Q: What does PET-MAD-S 1.6 (machine-learned potential) give for In4P3As (space group P3m1) (+2.4% uniaxial strain along [0001])?
A: The mean atomic volume is 27 Å³/atom.

Q: What does PET-OMAD-S (machine-learned potential) give for La2Ru2GeSi (space group P4mm) (at 8 GPa)?
A: The mean atomic volume is 19 Å³/atom.

Q: What does vdW-DF2 give for BiSbO₄ (space group I4₁/a)?
A: The formation energy per atom is -1.3 eV per atom.

Q: What does PBEsol give for OsN2 (space group Pnnm)?
A: The lowest q = 0 optical phonon frequency ν_opt (minus sign if imaginary) is 173.3 cm-1.

Task: estimate the rVV10 result for ordered WS₁.₂₅Se₀.₇₅ (space group P3m1) (at 0.5 GPa) (remark: without LO-TO splitting).
Answer: maximum zone-center phonon frequency (no LO-TO splitting) 411 cm-1

Q: What does r2SCAN+rVV10 give for ordered SnS₀.₇₅Se₀.₇₅Te₀.₅ (space group P3m1) (remark: without LO-TO splitting)?
A: The maximum zone-center phonon frequency (no LO-TO splitting) is 310 cm-1.

Task: estimate the HSE06 result for TiS (space group I41md) (remark: without LO-TO splitting).
Answer: maximum zone-center phonon frequency (no LO-TO splitting) 399 cm-1

Q: What does PBEsol give for Sn₂OFI (space group Cmme)?
A: The average ε∞ is 7.455 and the mean long-wavelength refractive index is 2.731.

Q: What does MACE-MPA-0 (machine-learned potential) give for AgRhMg₄ (space group P4/mmm)?
A: The C44 is 51.86 GPa, the Poisson's ratio νH in the Hill approximation is 0.291, the isotropic aggregate VP is 4.655 km/s, the aggregate shear-wave velocity VS is 2.527 km/s and the elastic Debye temperature θD is 319.1 K.

Q: What does r2SCAN give for ScSn2NbO6 (space group Amm2) (remark: doubtful)?
A: The conduction-band effective mass is 1.01 m_e.

Task: estimate the rVV10 result for NbCu3 (space group Pm-3m).
Answer: lowest q = 0 optical phonon frequency ν_opt (minus sign if imaginary) 89.94 cm-1

Task: estimate the HSE06 result for AlVO4 (space group F-43m).
Answer: mean atomic volume 21 Å³/atom

Q: What does r2SCAN+D3(BJ) give for Al₂Sc₂GeO₈ (space group C2/m)?
A: The harmonic average of the effective mass of holes over crystal directions is 1.736 m_e.

Q: What does MS-PBEl give for PtIr₄ (space group I4/m)?
A: The mean atomic volume is 14 Å³/atom.

Q: What does revTPSS give for Ti2Cu3Ga (space group P4/mmm)?
A: The mean atomic volume is 14 Å³/atom.

Q: What does r2SCAN+SOC give for Ag₃Ru₃Mo₂ (space group Amm2)?
A: The density of states within about 0.2 eV of the Fermi energy is 0.644 states/eV per atom.